Simulation summary

Au5Ag4Zn4 in P-1, neutral Ag vacancy, 26-atom cell, from the pure elements by DFT-LDA (remark: doubtful: it includes the strain energy of another functional's geometry) → formation energy 1.41 eV